DFT results

r²SCAN+rVV10 gives KAcTe2 (space group P63/mmc) a centroid of the occupied Te 5s PDOS (E_VBM = 0) of -9.50 eV, a per-atom electron population of the occupied Te(5p) states of 4.7 and a centroid of the occupied Te 5p PDOS (E_VBM = 0) of -1.13 eV.
r²SCAN+rVV10 predicts that tetragonal KAcTe4 (space group P4/nbm, #125) has a centroid of the occupied Te 5s PDOS (E_VBM = 0) of -10.98 eV, a per-atom electron population of the occupied Te(5p) states of 4.4 and a centroid of the occupied Te 5p PDOS (E_VBM = 0) of -2.52 eV.
r²SCAN+rVV10 gives orthorhombic GaGeBr (space group Cmcm, #63) a centroid of the occupied Ge 4p PDOS (E_VBM = 0) of -3.41 eV, a per-atom electron population of the occupied Br(4p) states of 5.2 and a centroid of the occupied Br 4p PDOS (E_VBM = 0) of -4.26 eV.
DFT (r2SCAN) gives CaLuCuSe2S (space group Cmcm) a centroid of the occupied Se 4p PDOS (E_VBM = 0) of -2.79 eV, a per-atom electron population of the occupied S(3p) states of 5.0 and a centroid of the occupied S 3p PDOS (E_VBM = 0) of -3.72 eV.
DFT (r2SCAN) predicts that cubic SnV4S8 (space group F-43m, #216) has a centroid of the occupied S 3p PDOS (E_VBM = 0) of -3.39 eV.
r²SCAN+U predicts that cubic Rb2LiPuCl6 (space group Fm-3m, #225) has a centroid of the occupied Cl 3p PDOS (E_VBM = 0) of -2.81 eV.
r²SCAN+rVV10 predicts that rhombohedral RbPaCl6 (space group R-3m, #166) has a centroid of the occupied Cl 3p PDOS (E_VBM = 0) of -1.50 eV.
r²SCAN+rVV10 predicts that monoclinic RbKMoS4 (space group P2_1/m, #11) has a centroid of the occupied S 3p PDOS (E_VBM = 0) of -1.82 eV.
r²SCAN+rVV10 gives Ba4SnTe5 (space group I4) a centroid of the occupied Te 5s PDOS (E_VBM = 0) of -9.60 eV, a per-atom electron population of the occupied Te(5p) states of 5.2 and a centroid of the occupied Te 5p PDOS (E_VBM = 0) of -1.17 eV.
r²SCAN+rVV10 gives orthorhombic RbZnAlAs2 (space group Cmme, #67) a centroid of the occupied As 4s PDOS (E_VBM = 0) of -9.92 eV, a per-atom electron population of the occupied As(4p) states of 4.2 and a centroid of the occupied As 4p PDOS (E_VBM = 0) of -2.03 eV.
r²SCAN+U+rVV10 predicts that monoclinic MnGe2Cl6 (space group C2/m, #12) has a centroid of the occupied Cl 3p PDOS (E_VBM = 0) of -2.56 eV.
r²SCAN+rVV10 gives zinc-blende InAs (space group F-43m) a centroid of the occupied As 4p PDOS (E_VBM = 0) of -2.57 eV.
r²SCAN+U predicts that Li2MnSnCl6 (space group R3) has a centroid of the occupied Cl 3p PDOS (E_VBM = 0) of -2.71 eV.
r²SCAN+rVV10 predicts that monoclinic Ba3Sn2P4 (space group C2/c, #15) has a centroid of the occupied P 3p PDOS (E_VBM = 0) of -1.87 eV.
r²SCAN+rVV10 predicts that orthorhombic Ba2In5As5 (space group Pnma, #62) has a centroid of the occupied As 4s PDOS (E_VBM = 0) of -10.76 eV, a per-atom electron population of the occupied As(4p) states of 4.1 and a centroid of the occupied As 4p PDOS (E_VBM = 0) of -2.77 eV.
r²SCAN+rVV10 predicts that triclinic HgBe2In2Cl6 (space group P-1, #2) has a centroid of the occupied Cl 3p PDOS (E_VBM = 0) of -3.57 eV.